{"formula": "amorphous SiO₂ with 4.1 × 10¹⁴ OH groups/cm²", "case": "reaction (O)2Zr(C5H5)(NMe2)* + H2O → (O)2Zr(C5H5)(OH)* + HNMe2 (co-reactant's ligand exchange; following O-H* + ZrCp(NMe2)3 → O-Zr(C5H5)(NMe2)2* + HNMe2 and then O-H* + O-Zr(C5H5)(NMe2)2* → (O)2Zr(C5H5)(NMe2)* + HNMe2; the grafted Zr is bonded to two O of the surface), 1.45 nm² supercell", "xc": "r2SCAN+rVV10", "remark": "one patch of a glass that a learned potential made; the reference surface relaxed to a lower form", "d_Zr–O (newly formed bond, final state) [angstrom]": 1.93}